First-principles data

Within transition-state theory on r2SCAN+rVV10, the reaction [C5H7O2]* + Ru(PhEt)(Et-chd) → [C5H7O2]Ru(PhEt)* + Et-chd (Ru(PhEt)(Et-chd) = (1-ethyl-1,4-cyclohexadiene)(ethylbenzene)ruthenium) at a full inhibitor layer of acetylacetone (enol) (bound by Hacac → C5H7O2* + ½ H2; 2.7 per nm²) on bare Cu(111) (1.48 nm² cell, gas at 10 Pa) (remark: not checked against measurements; from a constrained structure, not a true saddle; the true top may be higher; with estimated vibrations) is found to have a log10(r<sub>net</sub> / s⁻¹) per site at 150 °C, competing reactions neglected of -13.4, a log10(r<sub>net</sub> / s⁻¹) per site at 250 °C, competing reactions neglected of -10.7 and a log10(r<sub>net</sub> / s⁻¹) per site at 350 °C, competing reactions neglected of -8.9.
The reaction [C4H10Si]H* + Hf(NMe2)4 → [C4H10Si]Hf(NMe2)3* + HNMe2 (Hf(NMe2)4 = tetrakis(dimethylamido)hafnium) at a full inhibitor layer of butylsilane (bound by SiH3(nBu) → SiC4H11* + ½ H2; 4.7 per nm²), less one molecule per cell, on clean (110) facet of W (supercell area 1.48 nm², p<sub>gas</sub> = 10 Pa) was studied in transition-state theory on r2SCAN+rVV10 (remark: not checked against measurements; a higher saddle may lie on the way; an unconfirmed saddle; other bonds change too; the reference layer relaxed to a lower form; the true top may be higher; with estimated vibrations), where its log10(A / s⁻¹) for the reaction from the adsorbed state at 250 °C equals 8.5.
Within rev-vdW-DF2//r2SCAN+rVV10, the reaction Hf(NMe2)4 → C8H23HfN4* + H* (by C-H scission; Hf(NMe2)4 = tetrakis(dimethylamido)hafnium) at a full inhibitor layer of aniline (bound by aniline → C6H6N* + ½ H2; 3.3 per nm²) on clean (10-10) facet of Ru (surface cell area 0.92 nm²) (remark: not checked against measurements; its electronic state is in doubt; r2SCAN+rVV10's magnetism here may be an artefact; the inhibitors move aside, over an unknown barrier) is found to have an E(adsorbed products) − E(separated reactants) of 0.08 eV.
Within transition-state theory on ωB97M-V//r2SCAN+rVV10, the reaction O-H* + HfCl4 → O-HfCl3* + HCl at a full inhibitor layer of (dimethylamino)dimethyl(3,3,3-trifluoropropyl)silane (bound by SiMe2(C2H4CF3)(NMe2) + H* → SiC5H10F3* + C2H7N; 2.1 per nm²), less one molecule per cell, on amorphous SiO2 with 4.1 OH per nm² (1.45 nm² cell, gas at 10 Pa) (remark: not checked against measurements; one patch of a glass that a learned potential made; the slab has a lower form; with estimated vibrations) is found to have a log10(r<sub>net</sub> / s⁻¹) per site at 150 °C, competing reactions neglected of 2.8, a log10(r<sub>net</sub> / s⁻¹) per site at 250 °C, competing reactions neglected of 2.1 and a log10(r<sub>net</sub> / s⁻¹) per site at 350 °C, competing reactions neglected of 1.6.
Within transition-state theory on rev-vdW-DF2//r2SCAN+rVV10, bis(acetylacetonato)dicarbonylruthenium adsorbed on a full inhibitor layer of butanethiol (bound by BuSH → C4H9S* + ½ H2; 5.6 per nm²) on TiN(100) (clean surface) (supercell area 1.78 nm², p<sub>gas</sub> = 10 Pa) (remark: not checked against measurements; the reference layer relaxed to a lower form; with estimated vibrations) is found to have a log10(equilibrium coverage) of the molecularly adsorbed species at 250 °C, as a fraction of sites and with reactions neglected of -11.8.
The reaction Ru(dmbd)(CO)3 → RuC9H10O3* (in which the surface's O-H bond parts; Ru(dmbd)(CO)3 = tricarbonyl(2,3-dimethylbutadiene)ruthenium) on HfO<sub>2</sub>(-111) (monoclinic, hydroxylated, terminal OH 2.3/nm², bridging OH 2.3/nm²) (supercell area 1.31 nm², p<sub>gas</sub> = 10 Pa) was studied in transition-state theory on optB88-vdW//r2SCAN+rVV10 (remark: r2SCAN+rVV10 missed its lab check on sticking probabilities; the product can fall back, so it assumes a further step that takes 1 s), where its log10(r<sub>net</sub> / s⁻¹) per site at 150 °C, competing reactions neglected equals -7.2, its log10(r<sub>net</sub> / s⁻¹) per site at 250 °C, competing reactions neglected equals -8.9, its log10(r<sub>net</sub> / s⁻¹) per site at 350 °C, competing reactions neglected equals -10.1 and its log10(r<sub>net</sub> / s⁻¹) per site at 450 °C, competing reactions neglected equals -11.0.